Calculated properties

Formula & Symmetry & Case & Method & Remark & Result \\
\hline
amorphous In-Ga-Zn oxide (In:Ga:Zn = 4:1:1) & - & O atom (neighbours Ga at 1.83 Å (which has 4 O), In at 2.05 Å (5 O), In at 2.14 Å (5 O); 2.46 Å from the defect) at an O vacancy holding one H (charge +1; as H on metal; the missing O was bonded to 2 In and 1 Ga; nearest metals Ga at 1.7 Å, In at 2.4 Å, In at 2.6 Å, In at 3.3 Å and In at 3.6 Å) & DFT (r2SCAN) & such values missed their lab check; a learned potential made the glass & C_Q(¹⁷O) 4.90 MHz; asymmetry η$_{Q}$ of the quadrupole coupling tensor 0.30 \\
Al vacancy near the interface of Si$_{3}$N$_{4}$ on the polar faces of Al$_{0.25}$Ga$_{0.75}$N & - & 3.9 Å inside Al$_{0.25}$Ga$_{0.75}$N from its N-polar (000$\bar{1}$) interface with Si$_{3}$N$_{4}$ (interface 2), bonded to 4 N & hybrid DFT (HSE06) & one site in one model; a nearby site is lower; a lower state of another sort isn't counted; this method missed its lab check & thermodynamic charge-state transition energy (-1/-2) from the valence band top of Al$_{0.25}$Ga$_{0.75}$N 2.13 eV; E$_{C}$ − E$_{t}$ (-1/-2, Al$_{0.25}$Ga$_{0.75}$N) 1.59 eV; thermodynamic transition level ε(-1/-2) relative to the valence band maximum of amorphous Si$_{3}$N$_{4}$ 1.70 eV; depth of the (-1/-2) defect level below the conduction band edge of amorphous Si$_{3}$N$_{4}$ 2.74 eV \\
H/Si(100)-(2×1) (two H per dimer, one on each atom) & - & one impact of a neutral 50 eV Ar atom, incident at 75° from the normal, on a line that passes 1.98 Å from H 1.4 Å above the top and 1.01 Å from H 1.4 Å above the top, slab at 0 K, at the moment of the greatest force on the projectile & r2SCAN+rVV10 on r2SCAN geometries & not checked against measurements; one trajectory, not a mean & potential energy with respect to the substrate at rest and the projectile at infinite separation 2.41 eV \\
gas-phase abstraction Cu(iPr-amd) + O → Cu(CH$_{3}$CH(CH$_{3}$)NC(CH$_{2}$)NCH(CH$_{3}$)CH$_{3}$) + OH & - & iPr-amd: N,N'-diisopropylacetamidinate & PBE0-D3(BJ)//ωB97X-D3(BJ) & the same calculation in ωB97M-V missed its lab check on activation energies; the saddle lies below the separated products & enthalpy of activation at 298 K (triplet pathway, from separated reactants) -143.1 kJ/mol \\
amorphous Al$_{2}$O$_{3}$ with a surface OH density of 7.2 nm⁻² & - & C atom (in a molecule with no bond to the surface; bonded to H, 2 C and Ru; one of 10 alike) of intact adsorbed RuCp2, adsorbate coverage of 0.90 per nm² & r2SCAN on r2SCAN+rVV10 geometries & one small patch, and a learned potential made the glass; the surface is metastable, as it has a lower form & ground-state partial charge on C from Bader analysis -0.13 e; Bader charge on core-ionised C, counting the hole's positive charge -1.23 e; Bader electrons gained by the adsorbate upon core-hole creation (overestimates the charge transfer) 0.06; range of initial-state C 1s core-level shifts among like atoms (max − min) 0.17 eV \\
InF$_{3}$ (01$\bar{1}$2) & - & reaction In* + DME(g) → In(DME)* (DME = 1,2-dimethoxyethane) at a top In atom (originally bonded to 6 F), 1.17 nm² surface cell & rev-vdW-DF2//r2SCAN+rVV10 & not checked against measurements & ΔE$_{rxn}$ for the ligand-uptake step -1.08 eV \\
Li and Ta co-doped wurtzite GaN (16.7% and 16.7% of cation sites, respectively) & - & σ = 0, single SQS configuration, Ga$_{32}$Li$_{8}$Ta$_{8}$N$_{48}$ & DFT (r2SCAN) & not checked against measurements & a 3.265 Å; unit-cell parameter c 5.142 Å \\
cubic RuAl & Pm$\bar{3}$m, #221 & unsupported (110) film with a thickness of 4.01 nm, made, thickness of 19 atomic planes & DFT (r2SCAN) & this method missed its lab check on elements' work functions & work function 4.78 eV \\
vitreous As$_{2}$Se$_{3}$ & - & reaction As-As + HF → As-F + H-As of one molecule with one As-As bond, at one 2.57 Å bond picked for a low product, with the attacked As bonded to 2 Se and 1 As, and the leaving As to 2 Se and 1 As at angles of 97° and 98° to the bond & rev-vdW-DF2 on r2SCAN+rVV10 geometries & barely checked against measurements; a learned potential made the glass; other bonds change too; probably about 0.2 eV too low, to judge by coupled cluster on molecules; a higher saddle may lie on the way & reaction barrier measured from the free molecule and the empty glass 1.35 eV; barrier to reaction from the molecule's energetically most favourable state beside the bond 1.59 eV \\
Ag at the Σ5 (310)[001] symmetric tilt grain boundary in bcc Mo & - & substituting for Mo, 6.37 solute atoms per nm² & DFT (r2SCAN) & - & smallest distance between an silver atom and any molybdenum atom 2.73 Å; d$_{min}$(Ag-Ag) 3.15 Å; q$_{Bader}$(Ag solute) -0.48 e; additional expansion perpendicular to the boundary plane vs. the clean boundary 0.11 Å \\
a-InZnO (In:Zn = 1:2) & - & O atom (of a hydroxyl; neighbours In at 2.12 Å (which has 6 O), In at 2.14 Å (6 O); H at 0.978 Å; 0.98 Å from the defect) at interstitial H (charge +1; as a hydroxyl; nearest metals Zn at 2.3 Å, In at 2.5 Å, In at 2.6 Å, In at 2.8 Å and In at 2.9 Å), spectral broadening 1 eV, measured ZnO peak used as the energy calibration standard & LAK with a full core hole on r2SCAN geometries & not checked against measurements; a learned potential made the glass & O K-edge XAS peak cross-section (1st of 4 peaks) 0.68 Mb; σ$_{peak}$ (O K-edge, 2nd of 4 peaks) 1.01 Mb; absolute height of the 3rd of 4 oxygen K-edge absorption peaks 0.98 Mb; σ$_{abs}$ at the 4th of 4 O K-edge maxima 0.99 Mb \\
a-InZnO (In:Zn = 1:3) & - & Zn atom (neighbours O at 1.90, 1.98 and 1.98 Å; H at 1.67 Å; nearest metal Zn at 2.82 Å; 1.67 Å from the defect) at an O vacancy holding one H (charge +1; as H on metal; the missing O was bonded to 1 In and 3 Zn; nearest metals Zn at 1.8 Å, In at 2.1 Å, Zn at 2.5 Å, Zn at 2.6 Å and Zn at 2.9 Å) & r2SCAN ΔSCF & not checked against measurements; a learned potential made the glass; without the cell's charged background, about 0.2 eV higher per unit of positive charge & ΔE$_{B}$(Zn 2p) with respect to the pristine-film Zn average 0.17 eV \\
β-Si$_{3}$N$_{4}$(0001) surface with 6.0 NH$_{2}$/nm² and 6.0 NH/nm² & - & reaction N-SiH2(NEt2)* + NH2 → N-SiH(NH2)(NEt2)* + H (ligand's substitution by a radical; following N-H* + SiH2(NEt2)2 → N-SiH2(NEt2)* + HNEt2; the grafted Si is bonded to one NH of the surface), 1.50 nm² surface cell & transition-state theory on RPBE//r2SCAN+rVV10 & not checked against measurements; a barrierless path may exist; a higher saddle may lie on the way; a lower path may exist & common logarithm of the barrier-crossing frequency per free site, in s⁻¹, from the gas at 1 Torr and 100 °C -2.1; common logarithm of the barrier-crossing frequency per free site, in s⁻¹, from the gas at 1 Torr and 200 °C -1.1; common logarithm of the barrier-crossing frequency per free site, in s⁻¹, from the gas at 1 Torr and 300 °C -0.5; common logarithm of the barrier-crossing frequency per free site, in s⁻¹, from the gas at 1 Torr and 400 °C 0.0 \\
Si-Si bond-breaking attack of OH⁻(aq) on the Si(SiH$_{3}$)$_{3}$-SiH$_{3}$ cluster model of silicon & - & 1 M etchant, 3 more waters treated explicitly, associative channel & PBE0-D3(BJ)/SMD//B3LYP-D4 & this method missed its lab check; the change with temperature is unreliable & log10 k (Eyring, per bond, k in s⁻¹, 80 °C, 1 M etchant) 2.1 \\
monoclinic HfO$_{2}$ & - & zirconium-lanthanum pair ($\mathrm{Zr_{Hf}}$–$\mathrm{La_{Hf}}$), N↑ − N↓ equivalent to 2 μB at q = +1 and 1 μB at q = 0 & hybrid DFT (HSE06) & such energies were too low in their lab check & vertical photoluminescence energy for electron capture at charge +1 3.90 eV \\
reaction Ir(C2H4)2Cp(g) + 9/8 NH3(g) → Ir(s) + 7/8 CpH(g) + 7/4 C2H4(g) + 9/8 HCN(g) + 3/2 H2(g) & - & - & optB88-vdW//rev-vdW-DF2 & this method missed its lab check, putting depositions too far uphill & E$_{elec}$(products) − E$_{elec}$(reactants) 2.01 eV; thermodynamic driving force as ΔG of reaction at 200 °C, each gas at 1 bar -0.68 eV; thermodynamic driving force as ΔG of reaction at 300 °C, each gas at 1 bar -1.14 eV; thermodynamic driving force as ΔG of reaction at 400 °C, each gas at 1 bar -1.60 eV \\
Si on Ga's site with added H near the interface of Si3N4 on the polar faces of GaN & - & 3.3 Å deep in GaN, interface 1, Ga-face (0001) GaN/Si$_{3}$N$_{4}$ & DFT (r2SCAN) & one site in one model; not checked against measurements & E$_{b}$(H) at constant q = 0 (vs. free H atom, E$_{b}$ > 0 means bound) 1.47 eV; binding energy relative to an isolated H atom with the Fermi level at the conduction band minimum of GaN (positive = bound) 1.07 eV \\
polar orthorhombic (Pca21) HfO$_{2}$ with Al on 9.38% of the cation sites and V on 9.38% of the cation sites & - & σ = 0, single SQS configuration, Hf$_{26}$Al$_{3}$V$_{3}$O$_{64}$ & r2SCAN+rVV10 & - & cell volume divided by the number of cation sites 32.66 Å³; mean anion polar displacement (fluorite reference) 0.188 Å \\
a shorted capacitor of polar (Pca21) HfO2 (111) between Ru(0001) electrodes & - & 6 cation planes thick, hcp Ru strained to fit the film, abrupt single-domain model, polarization counted from cubic fluorite, with 1/2 O removed and 1/2 F added for each outermost cation at its top interface, polarized toward the top interface & PBEsol on r2SCAN+rVV10 geometries & not checked against measurements & change in electron barrier height at the top interface relative to the stoichiometric interface -0.10 eV \\
gaseous SH(OEt) & - & name: ethoxohydridosulfur & G0W0@ωB97X-D3(BJ)//ωB97X-D3(BJ) & - & vertical ionization energy from occupied level 7 (counted from the HOMO, degenerate levels as one) 15.0 eV; vertical ionization energy from occupied level 8 (counted from the HOMO, degenerate levels as one) 16.6 eV; vertical ionization energy from occupied level 9 (counted from the HOMO, degenerate levels as one) 17.2 eV \\
the gas-phase protolysis SiH3OCH3 + H2 → SiH4 + CH3OH & - & - & CCSD(T)//ωB97X-D3(BJ) & the same calculation in ωB97M-V missed its lab check on activation energies & enthalpy of activation at 298 K (singlet pathway, from separated reactants) 219.9 kJ/mol \\
trigonal Ni$_{2}$Al$_{3}$ & P$\bar{3}$m1, #164 & vacancy-mediated migration of gallium, occupying the Al lattice site, associated with a missing Al atom & DFT (r2SCAN) & not checked against measurements; an upper bound; activation energies built on it missed their lab check & in-plane migration barrier, (001) plane 0.82 eV; upper-bound activation energy for migration in three dimensions 1.14 eV; highest saddle-point energy for solute jumps, relative to the most stable solute–vacancy pair 0.61 eV \\
bare TiN(100) & - & reaction B2H6 → H* + B2H5* (dissociative adsorption), 1.16 nm² cell & transition-state theory on rev-vdW-DF2//r2SCAN+rVV10 & r2SCAN+rVV10 missed its lab check on barriers; a lower path may exist & log10 of the surface reaction rate constant in s⁻¹, starting from the adsorbed state, at 300 °C -0.5; log10 of the surface reaction rate constant in s⁻¹, starting from the adsorbed state, at 400 °C 1.6 \\
amorphous Ga-Zn oxide (Ga:Zn = 1:5) & - & O atom (bonded to 4 Zn at 1.93 to 1.99 Å), defect-free, quenched sample 4 & r2SCAN with semicore states & such values missed their lab check; a learned potential made the glass & C_Q(¹⁷O) 1.16 MHz \\